Calculated properties

## BeCu2I4 (space group I-42m, no. 121), neutral I self-interstitial (I_i), 35 atoms per supercell
WC results
total spin moment per cell: 0.992 μB
largest local spin magnetic moment μ_spin: 0.171 μB

## Ba2Nb2O7 (space group P2_1, no. 4), Sc dopant on a Ba site (Sc_Ba) (12-fold site), substitution level 1/8
HSE06 results
remark: doubtful
total spin moment per cell: 0.000 μB
largest local spin magnetic moment μ_spin: 0.000 μB

## CdHg6Te7 (space group R3m), neutral Hg interstitial, 42-atom cell
HSE06 results
remark: doubtful
total spin moment per cell: 0.000 μB

## Sr2AlNbO6 (space group Fm-3m), Ir substituting for Nb, 1 in 4
vdW-DF results
total spin moment per cell: 2 μB
largest local spin magnetic moment μ_spin: 1.000 μB

## V2CrS4Se2 (space group P3m1), Br substituting for Se (site 2 of 2), 1 in 8
r²SCAN+rVV10 results
remark: doubtful: the moment doesn't fit the electron count, so bands are partly filled on this k-mesh
total spin moment per cell: 16.69 μB
largest local spin magnetic moment μ_spin: 2.741 μB

## Sr4HfO6 (space group R-3c, no. 167), neutral H interstitial (H_i), 44 atoms per supercell
HSE06 results
remark: doubtful
total spin moment per cell: 1 μB

## SrTa4O11 (space group P6_322, no. 182), Sc dopant on a Ta site (Sc_Ta) (site 1 of 2), substitution level 1/8
LDA results
total spin moment per cell: 1.973 μB
largest local spin magnetic moment μ_spin: 0.131 μB

## K5LiSb2 (space group R-3m, no. 166), Cd dopant on a Li site (Cd_Li), substitution level 1/4
PBEsol results
remark: doubtful
total spin moment per cell: 0.250 μB
largest local spin magnetic moment μ_spin: 0.014 μB